vitreous In2O3, reaction In-O + NH3 → In-NH2 + H-O of one molecule with one In-O bond, at one 2.16 Å bond picked as typical, with the attacked In bonded to 6 O, and the leaving O to 4 In at angles of 100°, 110° and 127° to the bond, with the molecule beside it, before it reacts by r2SCAN+rVV10 (remark: a learned potential made the glass; other bonds change too) -> In(attacked)–O(leaving) distance 2.13 angstrom, separation between the In under attack and the incoming molecule's N 3.64 angstrom, separation of the migrating hydrogen from the molecule-derived nitrogen 1.03 angstrom, leaving O–transferred H separation 3.20 angstrom
α-cristobalite SiO2(101) with 4.9 single silanols per nm², band of the Si-O stretch of OH bonded to Si (mixed with the bend of OH bonded to Si; motion of the slab's own bonds; the lower in wavenumber of 2 such; 2 modes per cell) at the reacting site before the step O-SiMe3* + AlMe2(OiPr) → O-AlMe(OiPr)* + SiMe4 (earlier: SiMe3(NMe2) binds at O-H and loses NMe2 as HNMe2), 1.6 nm² cell by r2SCAN+rVV10 -> d_avg of the bonds involved in the stretching mode 1.630 angstrom, Cartesian harmonic force constant k coupling the two atoms along their bond 26.3 eV/Å², relative weight of the specified vibration in the band 50 %
fluorine substituting for oxygen in amorphous InGaZnO4 with a low density of 5.53 g/cm³, O site, original bond lengths 1.85 Å (Ga), 1.87 Å (Zn), 1.97 Å (Zn) by DFT-r2SCAN (remark: a learned potential made the glass; not checked against measurements; one site in one model; may include the glass's own relaxation) -> Fermi level, counted upwards from the conduction band minimum, at which the ion takes two electrons and parts into a neutral O vacancy and a distant ion (charge +1) 0.94 eV
(2×1)-reconstructed Ge(100) surface with one Ge–OH and one Ge–H per dimer, all Ge–OH on the same side of the row, Cl atom (bonded to Ge of the surface) of reacted BCl3 (split into BCl2HO (with OH from the slab, with no bond to the surface) and Cl (on Ge)), at a coverage of 0.78/nm² by PBEsol ΔSCF on r2SCAN+rVV10 geometries (remark: not checked against measurements; other products may be lower) -> Cl 2p3/2 core-level shift (CLS) from the line of Cl bound to B in gas-phase BCl3 -3.62 eV
3C-CSi in F-43m, point defect Ni_{Si}, 3C polytype, charge +1, spin 1/2, about C3v symmetry, nucleus: C with 4 Si at 1.89 Å, 4.78 Å from the atom with the most spin, mean of 3 alike by r2SCAN on HSE06 geometries -> local spin population from Voronoi analysis 0.011 electrons
interfacial Ge in the Ru(0001)/bcc-Ta(110) coincidence-lattice supercell, area per solute 0.76 nm², surface cell ratio 6:5, relative rotation 19.5°, residual Ta strain 0.2% / -1.8% by DFT-r2SCAN (remark: not checked against measurements; an idealized interface, with no sites tried inside the Ta; the conductor would break within itself first) -> FS segregation energy on the Ta side of the fracture (reference: substitutional solute in bulk Ru, negative = bound) -1.16 eV
amorphous In-Ga-Zn oxide (In:Ga:Zn = 2:3:1), Ga atom (bonded to 5 O; 3.77 Å from the defect) at an O vacancy holding one H (charge +1; as H on metal; the missing O was bonded to 1 In and 2 Ga; nearest metals Ga at 1.8 Å, In at 2.2 Å, Ga at 2.5 Å, Ga at 3.4 Å and Ga at 3.8 Å) by DFT-r2SCAN (remark: such values missed their lab check; a learned potential made the glass) -> ⁷¹Ga C_Q -35.0 MHz, quadrupolar asymmetry 0.58
Rh(100) + 10.5 S/nm² (adsorbed on the bare surface), reaction 1/2 S2(g) → S(surface), 1.15 nm² surface cell by rev-vdW-DF2//r2SCAN+rVV10 (remark: r2SCAN+rVV10 missed its lab check; a rebuilt layer, which a real surface needn't reach; r2SCAN+rVV10's magnetism here may be an artefact) -> average reaction energy from zero to this coverage -2.64 eV, mean ΔE_rxn from 7.0 nm⁻² up to this coverage -0.90 eV
a 2-atom Mn cluster on monolayer WS2, lowest form found, unreacted with the surface by rev-vdW-DF2 (remark: the same calculation in r2SCAN+rVV10 missed its lab check; rests on an intact structure that is metastable against reacting with the surface; its magnetic state differs between methods) -> binding energy per atom relative to isolated adatoms (positive = bound) 0.33 eV, energy to remove one atom from the cluster as an isolated adatom 0.66 eV
an extra Cr atom in amorphous Si3N4, charge 0, mean over cells by DFT-r2SCAN (remark: not checked against measurements; a learned potential made the glass; the guest binds to a flaw of the glass in some cells; the glass settles at the lowest site, which raises the barrier; a lower path may be missing) -> barrier to diffuse 10 Å from its lowest-energy site 3.89 eV
thermal Ni(dmap)2/HI/H2 ALD process for Ni on Ni(111), doses: 10 Pa for 2 s then 100 Pa for 10 s then 100 Pa for 10 s, with 5 s purges, dmap: 1-dimethylamino-2-propoxide by a mean-field microkinetic model on r2SCAN+rVV10//rev-vdW-DF2 (worse than guessing on published processes) (remark: this model missed its lab check; the model has no sink for the precursor's carbon, so any that stays limits growth; no growth of Ni, with solid C favoured; that may be false, as this functional puts deposition too far uphill) -> net Ni loading per cycle at T = 100 °C 0.00 atoms/nm²
BH3 adsorbed on Ru(0001) precovered with 1.3 hfac per nm², 1.59 nm² cell, hfac: hexafluoroacetylacetonate by rev-vdW-DF2 (remark: this method missed its lab check on clean surfaces; the clean surface's cell may differ in width) -> coverage-induced change in adsorption energy from the clean surface (positive if weaker) -0.06 eV